Computed values

Task: estimate the r²SCAN+D4 result for tetragonal copper chromium fluoride (CuCrF$_8$) in I4/m.
Answer: volume 13.5 Å³/atom

Task: estimate the DFT-r2SCAN result for rhombohedral yttrium silver copper oxide (Y$_2$AgCuO$_4$) in R$\bar{3}$m.
Answer: net magnetic moment 0.00 μB/atom

Task: estimate the DFT-PBEsol result for CoPtSn2 in P-3m1.
Answer: density 11.26 g/cm³, energy above competing phases 21 meV/atom and states at Fermi level 0.55 per eV per atom

Q: What does r²SCAN+rVV10 give for B1 magnesium selenide?
A: The relative energy of the zinc-blende form is 24 meV per atom.

Task: estimate the DFT-r2SCAN result for the (221) surface of Mn2FeRu in P4/mmm.
Answer: work function 4.27 eV

Q: What does DFT-r2SCAN give for rhombohedral AlScCO in R$\bar{3}$m?
A: The bulk modulus is 185 GPa.

Task: estimate the DFT-r2SCAN result for Mo3Mn in Pm-3n.
Answer: largest atomic moment 3.17 μB, magnetisation 0.00 T, size of the spin polarisation at Fermi level 0.00 % and lead of parallel spins over the best other order -132 meV per magnetic atom

Task: estimate the r²SCAN+rVV10 result for monoclinic NiAs$_2$S$_4$ in C2/m.
Answer: volume 20.2 Å³/atom